{"compound": "α-cristobalite SiO2(101) surface with 4.9 single silanol groups per nm²", "system": "band of the O-H stretch of weakly hydrogen-bonded OH bonded to Si and Sn (one mode per cell) at the reacting site after the step Sn-O-H* + HfCl4 → Sn-O-HfCl3* + HCl (earlier: SnCl4 binds at O-H and loses Cl as HCl, then H2O replaces the grafted group's Cl with OH, releasing HCl (three times)), 1.6 nm² supercell", "method": "r2SCAN+rVV10", "remark": "such values missed their lab check in r2SCAN+rVV10; the product may have lower forms", "harmonic frequency [cm^-1]": 3501, "harmonic wavenumber ν̃ of the deuterated analogue (D instead of H) [cm^-1]": 2550}